compound; space group; method; largest lasting moment of a d shell in the paramagnet [μB]; largest instantaneous moment of a d shell [μB]
cubic Mn16Al15As; No. 225; PBEsol+DMFT; 2.483; 2.921